Calculated properties

ωB97M-V//ωB97X-D3(BJ) predicts that the gas-phase dissociation CuI2⁻ → CuI⁻ + I (remark: not checked against measurements; the double hybrid and the other functionals disagree) has a dissociation energy at 0 K of 4.32 eV.
LAK on r2SCAN geometries gives an In atom (bonded to 6 O at 2.08 to 2.32 Å) in amorphous 4:2:3 indium-gallium-zinc oxide (pristine structure from quench run 2) (remark: such values missed their lab check, which had only other elements; a learned potential made the glass; the sign means little, as η is near 1) a quadrupole coupling C_Q of ¹¹⁵In of -147 MHz.
LAK on r2SCAN geometries gives a Zn atom (bonded to 4 O; 3.72 Å from the defect) at interstitial H (charge -1; as H on metal; nearest metals In at 1.9 Å, In at 1.9 Å, Ga at 3.2 Å, Ga at 3.2 Å and Zn at 3.3 Å) in amorphous InGaZnO4 of low density (4.75 g/cm³) (remark: such values missed their lab check; a learned potential made the glass; usually not the lowest form at this charge; includes a lasting rearrangement of the glass) a quadrupole coupling C_Q of ⁶⁷Zn of -26.9 MHz.
transition-state theory on ωB97M-V//r2SCAN+rVV10 predicts that tricarbonyl(trimethylenemethane)ruthenium adsorbed on a full inhibitor layer of aniline (bound by aniline → C6H6N* + H*; 1.4 per nm²), less one molecule per cell, on dried amorphous SiO2, with strained, exposed Si and 1.4 free OH per nm² (1.45 nm² cell, gas at 10 Pa) (remark: not checked against measurements; one patch of a glass that a learned potential made; the slab has a lower form; with estimated vibrations) has a log10 of the equilibrium fractional coverage by the intact molecule, ignoring reactions (250 °C) of -7.6.
scalar-relativistic CCSD(T) predicts that an isolated pair of neutral N and Si atoms (lowest electronic state found, spin-unrestricted) (remark: unlike r2SCAN's) has a net number of unpaired spins (0.1 Å apart) of 1.
rev-vdW-DF2 gives the elementary step *HI → *H + *I on the Ni/Si-terminated (111) surface of NiSi (remark: the saddle is mainly another motion than the bond's breaking) a I-H distance in the transition state (breaking bond) of 1.64 Å, a magnitude of the transition state's imaginary frequency (rigid slab) of 121 cm-1, a net Bader charge on the adsorbate in the transition state of 0.07 e and a zero-point correction to the forward barrier of -0.01 eV.
PBEsol gives the band of the symmetric Si-H stretch of SiH3 bonded to Si (one mode per cell) at the reacting site after the step Si2H6(g) → Si2H5* + H* (at the two atoms of one dimer (bare Si and bare Si)) on Si (001) (2×1 phase, H-capped elsewhere) (A_cell = 2.4 nm²) (remark: not checked against measurements; the product may have lower forms) an infrared intensity (per cell, field normal to the surface) of 0.8 km/mol.
optB88-vdW//rev-vdW-DF2 predicts that the reaction HCOOH* + F* → HCOO* + HF* on the W(110) surface (remark: the same calculation in rev-vdW-DF2 missed its lab check; the top lies below the separated reactants or products) has an activation barrier from the separately adsorbed reactants of 0.36 eV.
optB88-vdW//rev-vdW-DF2 predicts that the CH2C(O)CHCHCHCHCH* fragmentation step giving CH2C(O)CHCHCH* + C2H2* on an Mo(110) slab (remark: the same calculation in rev-vdW-DF2 missed its lab check) has an activation barrier from the adsorbed reactant of 0.87 eV.
r2SCAN-D4//ωB97X-D3(BJ) predicts that gaseous CuCl(NH2) (name: amidochlorocopper) (remark: not checked against measurements; the double hybrid and the other functionals disagree) has an adiabatic ionization energy (the cation is rearranged) of 9.92 eV, a vertical electron affinity of 2.21 eV, an adiabatic electron affinity of 2.31 eV and an anion vertical detachment energy of 2.72 eV.
r2SCAN with HSE06 band edges gives a B interstitial defect in α-beryllia (remark: a lower state may be missing; the guest may have taken a host atom's site; an unsure finite-size correction) a zero phonon line (hole capture at charge +2) of 4.83 eV, a relaxation energy (hole capture at charge +2) of 3.03 eV and an emission width at 300 K (hole capture at charge +2) of 1.22 eV.
r2SCAN+rVV10 predicts that a surface O atom (bonded to 3 Hf, and to Hf of the adsorbate; 1.4 Å below the adsorbate-free surface's top heavy atom) beside the adsorbed product of the step O-H* + O-Hf(NEt2)3* → (O)2Hf(NEt2)2* + HNEt2 (earlier: Hf(NEt2)4 binds at O-H and loses NEt2 as HNEt2) on hydroxylated monoclinic HfO2(-111), with 2.3 terminal OH and 2.3 bridging OH per nm² (coverage 0.76 per nm²) (remark: the product may have lower forms) has a shortest bond length O-Hf of 2.08 Å, a longest bond length O-Hf of 2.26 Å and a bond length O-Hf (to the adsorbate) of 2.62 Å.
HISS gives an O vacancy near the interface of amorphous Al2O3 on amorphous InGa3Zn2O8 (0.7 Å into the amorphous Al2O3 from interface 1) (remark: one site in one model; one charge is only metastable; a lower structure may be missing; the same calculation in HSE06 missed its lab check) a transition level above valence band of amorphous InGa3Zn2O8 (+2/+1) of 5.34 eV and a transition level above valence band of amorphous InGa3Zn2O8 (+2/0) of 4.71 eV.
rev-vdW-DF2 with spin-orbit coupling gives single-layer MoSe2 capped with one WSSe layer (Se-W-S, S outermost) in AbA-CbC stacking order (bottom-up stacking notation, uppercase anions, strained into a commensurate 1×1 cell) (remark: not checked against measurements) a valence band maximum relative to the vacuum above (at K) of -5.820 eV, a share of the valence band maximum on layer 1 from the bottom of 1 %, a share of the valence band maximum on layer 2 from the bottom of 99 %, a conduction band minimum relative to the vacuum above (at 0.55 of the way from Γ to K) of -4.728 eV, a share of the conduction band minimum on layer 1 from the bottom of 80 % and a share of the conduction band minimum on layer 2 from the bottom of 20 %.
CCSD(T) with measured sublimation enthalpies gives the reaction Ir(C2H4)2(acac)(g) + 7 HCOOH(g) → Ir(s) + 16 CO(g) + 29/2 H2(g) (acac: acetylacetonate) a reaction enthalpy at 298 K of 11.38 eV.
PBE0-D3(BJ)//ωB97X-D3(BJ) gives Br-atom loss on electron ionization of gaseous PHBr (products: PH⁺ + Br + 2 e⁻) (remark: not checked against measurements) a thermochemical threshold energy at 0 K of 13.07 eV.